Computed values

crystal	symmetry	system	method	remark	magnetic moment [μB per atom]
Co1 Ge1 Ir1 Mn1	F-43m	at 9 GPa	r2SCAN-L	-	1.25
DyPdBi	F-43m	-	LDA	not the ground state	1.68